DFT results

Task: estimate the DFT (r2SCAN) result for interstitial molecular O$_2$ in low-density amorphous InGaZnO$_4$ (ρ = 5.53 g/cm³) (at a void-edge site hosting molecular O$_2$ (S = 1) at q = 0, one O coordinated to Zn at 2.38 Å and the other to no metal) (remark: a learned potential made the glass; not checked against measurements, and a related check on crystals missed; one site in one model).
Answer: transition level ε(0/2-) measured down from the CBM 0.15 eV